DFT results

ωB97M-V/SMD//B3LYP-D4 gives the aqueous cleavage of the Si-O bond of Si(OSiH3)2(OH)-OH (a cluster model of SiO2) by H3PO4 (3 further explicit waters, etchant at 1 mol/L, associative path) (remark: this method missed its lab check) a gas-phase electronic contribution to the activation free energy at 25 °C of -53.0 kJ/mol, an implicit solvation contribution to the free energy barrier at 25 °C of 39.2 kJ/mol, a ZPE contribution to ΔG‡ at 25 °C of 12.6 kJ/mol, a thermal enthalpy component of the free energy barrier at 25 °C of -2.9 kJ/mol and an entropy correction (-TΔS) to the Gibbs activation energy at 25 °C of 65.3 kJ/mol. r²SCAN+rVV10 on r²SCAN geometries predicts that an extra cadmium atom in CH2-bridged organosilicate glass (SiCOH) with a CH2 bridge fraction of 0.25 (q = 0 e, averaged over the simulation cells) (remark: not checked against measurements; the glass is a bond-switching model; a saddle is unconfirmed) has an E_m for migration 10 Å away from the lowest-energy site of 0.98 eV. PBEsol ΔSCF on HSE06 geometries predicts that an Al atom (bonded to 4 O at 1.71 to 1.81 Å; 3.6 Å from the defect's centre; 0.3 Å into the amorphous Al2O3 from the interface) at interstitial H (charge -1; 1.5 Å into the amorphous Al2O3 from the interface) in a stack of amorphous Al2O3/amorphous SiO2 heterostructure (remark: atoms' shifts narrowly missed their lab check; one small model of the interface; the frozen core made Al's shifts 12% off in test molecules) has a ΔE_B(Al 2p) relative to the same atom in the defect-free system of -0.72 eV, an initial-state Al 2p binding energy shift relative to the same atom in the defect-free structure of -0.70 eV and a contribution of final-state screening to the aluminum 2p XPS shift compared with the same atom without the defect of -0.02 eV. r²SCAN+rVV10 + transition-state theory with a kT/h prefactor gives a Si dangling bond (backed by two O and one Si) near the interface of SiO2 on Si0.75Ge0.25(110) strained to Si (1.4 Å into the amorphous SiO2 from interface 1, total charge 0, reaction: Si-H + HF → Si-F + H2) (remark: one path at one site in one model; the products have a lower arrangement; not checked against measurements) a base-10 logarithm of the reverse rate constant (s⁻¹) including zero-point energy at 125 °C of -12.9 and a base-10 logarithm of the reverse rate constant (s⁻¹) including zero-point energy at 400 °C of -2.1. harmonic transition-state theory on RPBE//rev-vdW-DF2 predicts that the reaction Ir(MeCp)(chd)* → Ir(cyclo[CH2CHCHCHCHCH])(MeCp)* + H* on Ir(111) precovered with 7.4 O per nm² (1.61 nm² cell, chd: 1,3-cyclohexadiene) (remark: an adsorbed state may be short-lived; may be too fast, as any rise to the separated fragments isn't counted; the reactant is unbound in this method, so this means little) has a log10 k_f(200 °C) in s⁻¹ of 12.9, a log10 k_f(300 °C) in s⁻¹ of 13.0 and a log10 k_f(400 °C) in s⁻¹ of 13.1. HSE06 gives H-adatom-decorated Nb_Mo in isolated 1L 2H-MoTe2 (remark: the same atoms are lower as another defect; a lower bound, as the guest's own compounds aren't counted; not checked against measurements) a defect formation energy (DFE) for charge state 0 (Mo-rich, Nb source: bcc Nb, H source: H2 gas) of -0.15 eV and a defect formation energy (DFE) for charge state 0 (Te-rich, Nb source: bcc Nb, H source: H2 gas) of -1.15 eV. PBE0-D3(BJ)//ωB97X-D3(BJ) predicts that the gas-phase abstraction Ru(C6H6)(chd) + Cl → Ru(cyclo[CH2CHCHCHCHCH])(C6H6) + HCl (chd: 1,3-cyclohexadiene) (remark: the same calculation in ωB97M-V missed its lab check on transition metals' reaction enthalpies) has a molar reaction enthalpy Δ_rH at T = 298 K of -75.3 kJ/mol. B3LYP-D4/C-PCM gives the Ge(OH)3-SiH3 cluster model of SiGe in the second intermediate state of germanium–silicon bond scission by OH⁻ in water (3 further explicit waters, etchant at 1 mol/L, associative path; at this point: with the bond broken and a new group on the center) a Ge–Si distance to the leaving group of 4.202 Å.